Calculations on gaseous ZrCl3(OSiMe3) (name: trichloro(trimethylsiloxo)zirconium) with ωB97M-V//ωB97X-D3(BJ) (remark: not checked against measurements) yield a vertical ionization energy of 10.71 eV, an adiabatic IP of 9.61 eV, a vertical electron affinity of 0.33 eV, an adiabatic electron affinity (EA_a) of 1.14 eV and a vertical photodetachment energy of the anion of 2.07 eV.

Calculations on a vacancy–vacancy defect pair (VIn–VO) in InGaZnO4 (IGZO) (space group No. 10) (with its cations ordered, on the In site with 6 O neighbours at a mean 2.19 Å and the O site with 3 In + 1 Zn neighbours at a mean 2.12 Å, net spin 1 μB at charge +2 and 2 μB at charge +1, in a metastable form at charge +2) with HISS (remark: may be a broken-symmetry spin state; one charge is never the lowest (negative U); such values missed their lab check) yield a vertical emission energy for radiative electron capture at charge state +2 of 2.25 eV and a vertical optical ionization energy, hole to the valence band, initial charge state +2 of 1.80 eV.

Calculations on a neutral Ga atom on Si's site in H-covered 4H-SiC(0001) (0.98 nm² cell) with r²SCAN+rVV10 (remark: its k-points omit Γ, so the gap may be too wide) yield a highest occupied level of the slab (with Ga in the top atomic layer, without that site's H, relative to vacuum) of -6.06 eV and a lowest unoccupied level of the slab (with Ga in the top atomic layer, without that site's H, relative to vacuum) of -3.37 eV.

With r²SCAN+rVV10, we obtain for the tetragonal P42/nmc phase of ZrO2 with 12.5% Si on cation sites, the dopants filling neighbouring cation planes one after another, planes normal to the polar phase's c axis (stress-free, Zr28Si4O64 cell) (remark: not checked against measurements; the tetragonal cell is distorted, and is tetragonal only on average) an orientationally averaged ε∞ of 4.87.

With ωB97M-V//PBE0-D3(BJ), we obtain for the gas-phase reaction HfCl3(OH) → HfCl3 + OH (remark: not checked against measurements) a bond dissociation enthalpy at 298 K of 554.0 kJ mol⁻¹, a reaction Gibbs free energy at 298 K and 1 bar of 511 kJ mol⁻¹, a reaction Gibbs free energy at 500 K and 1 bar of 483 kJ mol⁻¹ and a reaction Gibbs free energy at 700 K and 1 bar of 456 kJ mol⁻¹.

Calculations on D022 tantalum trialuminide (space group No. 139) (averaged over orientations, single crystal with fully diffuse surfaces, D022 structure) with r²SCAN with spin–orbit coupling + a Boltzmann size-effect model (remark: not checked against measurements; its bulk resistivity comes from a calculation that missed its lab check) yield a resistivity of a 5 nm wide square wire at 295 K of 197 μΩ·cm, a resistivity of a 10 nm wide square wire at 295 K of 119 μΩ·cm, a resistivity of a 20 nm wide square wire at 295 K of 78.0 μΩ·cm and a resistivity of a 50 nm wide square wire at 295 K of 51.5 μΩ·cm.

With DFT (r2SCAN), we obtain for Si dangling bond back-bonded to two N and one O near the Si4O5N2/Si(001) interface (4.1 Å into the amorphous Si4O5N2 from interface 1, total charge 0, reaction: Si-Cl + H2O → Si-OH + HCl) (remark: one path at one site in one model; an end point may not be fully relaxed; not checked against measurements) an energy at the top of the reaction barrier, taking the isolated uncharged passivated site plus H2O in vacuum as zero of 0.48 eV and a final-state energy minus the summed energies of the separate neutral passivated site and gas-phase H2O molecule of -0.31 eV.

Calculations on the gas-phase reaction SiH3N(C(CH3)(NCH(CH3)2))(CH(CH3)2) → SiHN(C(CH3)(NCH(CH3)2))(CH(CH3)2) + H2 with optB88-vdW//PBE0-D3(BJ) (remark: not checked against measurements) yield a ΔH_rxn at 298 K of 86.7 kJ mol⁻¹.

Calculations on SiH3SiH2 adsorbed on Mo(110) with an Cl precoverage of 5.3 nm⁻² (1.12 nm² cell) with optB88-vdW//rev-vdW-DF2 (remark: the same calculation in rev-vdW-DF2 missed its lab check on clean surfaces; the layer rearranges into a higher form than its reference, and a lower one may exist; an adsorbate has partly split; an adsorbed state may be short-lived) yield a reaction energy of formation from gaseous SiH4 and gaseous H2 of -1.55 eV and a change in adsorbate binding energy from the clean surface (positive = weakened, negative = strengthened) of 0.54 eV.

Calculations on the reaction N-H* + MoO2Cl2 → N-MoO2Cl* + HCl at a full inhibitor layer of butanoic acid (bound by nPrCOOH + NH2* → C4H7O2* + NH3; 4.3 per nm²) on amorphous Si3N4 with 4.3 NH2 and 4.3 NH per nm² (1.16 nm² cell) with optB88-vdW//r²SCAN+rVV10 (remark: not checked against measurements; its edge-sharing tetrahedra may be unusually reactive; one patch of a glass that a learned potential made; the slab has a lower form) yield an apparent barrier (transition state vs. separated reactants) of 0.53 eV, an activation energy from the adsorbed state of 1.51 eV, a reaction energy from the separated reactants to the adsorbed products of -0.19 eV and a reaction energy to the fully separated products, referenced to the separated reactants of 0.32 eV.

With PBEsol ΔSCF on r²SCAN+rVV10 geometries, we obtain for an O atom (in C13H17HfO; bonded to C and Hf; accepting 2 H bonds from O) of the adsorbed product of the step O-H* + Hf(MeCp)2Me(OMe) → O-Hf(MeCp)2(OMe)* + CH4 on SiO2(101) (α-cristobalite, single SiOH: 4.9 nm⁻²) (coverage 0.61 per nm²) (remark: its lab check passed, but had no case like this; the product may have lower forms) an O 1s BE (vs. E_vac of the adsorbate-free surface, one-point calibration to experiment) of 537.24 eV and an O 1s relative binding energy (substrate line set to zero) of -0.71 eV.

Calculations on polar orthorhombic (Pca21) Hf0.5Zr0.5O2 with Ga on 6.25% of the cation sites and compensating vacancies on 1.56% of the O sites ((001) film at -1% biaxial strain, one quasi-random Hf15Zr15Ga2O63 cell, uniform polarization reversal through the tetragonal structure) with DFT (PBEsol) (remark: not checked against measurements) yield a barrier height for polarization switching of 47.0 meV per formula unit, an energy offset of the reversed-polarization state from the starting state, without dopant migration of 35.3 meV per formula unit and a spontaneous polarisation along c, taken as half the switched charge of 49.4 μC/cm2.

Calculations on the reaction PH2C(CH3)3(g) → PHC(CH3)3* + H* (dissociative adsorption) at the two atoms of one dimer (bare Si and bare Si) on otherwise Cl-terminated Si(001)-(2×1) (2.36 nm² cell) with transition-state theory on rev-vdW-DF2//r²SCAN+rVV10 (remark: r2SCAN+rVV10 missed its lab check on barriers) yield a log10 of the surface reaction rate constant in s⁻¹, starting from the adsorbed state, at 400 °C of 6.9, a log10 of the surface reaction rate constant in s⁻¹, starting from the adsorbed state, at 600 °C of 8.3, a log10 of the surface reaction rate constant in s⁻¹, starting from the adsorbed state, at 800 °C of 9.2 and a log10 of the surface reaction rate constant in s⁻¹, starting from the adsorbed state, at 1000 °C of 9.8.

With HSE06 on r²SCAN geometries, we obtain for a Zn atom (bonded to 4 O at 1.93 to 2.08 Å) in amorphous In-Zn oxide (In:Zn = 1:3) (defect-free, quenched sample 1) (remark: such values missed their lab check; a learned potential made the glass) a ⁶⁷Zn quadrupole coupling C_Q (eQV_zz/h) of -21.1 MHz.

Calculations on palladium cluster (n = 6) on a bare GaN(10-10) substrate (lowest flat-lying form) with r²SCAN+rVV10 yield a shortest Pd-Pd bond length in the cluster of 2.56 angstrom, a shortest interatomic distance to N in the surface of 1.99 angstrom, a cluster net charge from Bader analysis of -0.20 e, a Hirshfeld net spin population N↑ − N↓ of the cluster of 0.0 μ_B and a binding energy of the cluster to the surface, relative to the free cluster in the same frozen geometry (positive if bound) of 11.31 eV.

Calculations on an O vacancy near the interface of amorphous Al2O3 on amorphous In3GaZn2O8 (1.4 Å into the amorphous Al2O3 from interface 2, at a site bonded to 3 Al) with TASK (remark: one site in one model; one charge is only metastable; a nearby site is lower; a lower state of another sort isn't counted; includes a wider rearrangement of the stack; not converged with the cell's size; a lower structure may be missing; the same calculation in HSE06 missed its lab check) yield a +2/+1 CTL referenced to the VBM of amorphous In3GaZn2O8 of 2.08 eV.